Calculated properties

Compound, Symmetry, System, Functional, Result
IrWO5, Amm2, -, r2SCAN meta-GGA, unit cell dimension a 3.765 angstrom; cell length b 3.915 angstrom; unit-cell parameter c 12.34 angstrom
MgCd4SeTe4, "Cm, No. 8", "point defect S_Te (site 3 of 4), substituted fraction x = 1/12", r2SCAN meta-GGA, unit cell dimension a 7.846 angstrom; cell length b 4.530 angstrom; unit-cell parameter c 18.65 angstrom; mean dopant-site bond length (CN = 4) 2.535 angstrom; ΔV_atom/V_atom -2.405 %
D4 AgSbTe2, -, "point defect Cl_Te, Cl doping level: 6.25%", r2SCAN meta-GGA, unit cell dimension a 12.19 angstrom
CaRuRhC2, "I-4m2, No. 119", -, r2SCAN meta-GGA, unit cell dimension a 3.720 angstrom; unit-cell parameter c 10.15 angstrom
CaNiN, P42/mmc, "C substituting for N, 1 in 8", r2SCAN meta-GGA, unit cell dimension a 3.531 angstrom; unit-cell parameter c 7.082 angstrom; mean dopant-site bond length (CN = 2) 1.749 angstrom; ΔV_atom/V_atom 0.998 %
LiNbO3-type ZnTiO3, -, "point defect Mn_Ti, substituted fraction x = 1/8", HSE06 hybrid DFT, unit cell dimension a 5.069 angstrom; unit-cell parameter c 13.64 angstrom; mean dopant-site bond length (CN = 3) 1.854 angstrom; ΔV_atom/V_atom -1.069 %
RuCo4Ga3, P4/mmm, -, DFT (PBEsol), unit cell dimension a 2.689 angstrom; unit-cell parameter c 12.76 angstrom; density ρ 9.825 g/cm3; mean NN distance 2.473 angstrom; average distance from Ga to its 12 nearest neighbors 2.541 angstrom
CoNi3, "R-3m, No. 166", -, r2SCAN meta-GGA, unit cell dimension a 2.455 angstrom; unit-cell parameter c 24.26 angstrom; density ρ 9.245 g/cm3; mean NN distance 2.455 angstrom; shortest interatomic distance d_min 2.455 angstrom
FeCo8, "C2/m, No. 12", -, DFT (PBEsol), unit cell dimension a 8.159 angstrom; cell length b 7.384 angstrom; unit-cell parameter c 3.470 angstrom; density ρ 9.251 g/cm3; mean NN distance 2.430 angstrom; average distance from Fe to its 12 nearest neighbors 2.477 angstrom
CaLaCo4, F-43m, -, DFT (PBEsol), unit cell dimension a 7.105 angstrom
Sr2SnO4, "Cmce, No. 64", "point defect Hf_Sr, substituted fraction x = 1/8", HSE06 hybrid DFT, unit cell dimension a 5.880 angstrom; cell length b 12.65 angstrom; unit-cell parameter c 5.751 angstrom; ΔV_atom/V_atom 2.936 %
SnCoGe, "F-43m, No. 216", -, r2SCAN meta-GGA, unit cell dimension a 5.891 angstrom; density ρ 8.132 g/cm3; mean NN distance 2.551 angstrom; shortest interatomic distance d_min 2.551 angstrom